Calculated properties

According to r2SCAN+D3(BJ)-ATM, MgScS2(11-20) (R-3m, no. 166) (10.8 Å film) has an electronic density of states near the Fermi level (within about 0.2 eV) of 0.612 states/eV per atom.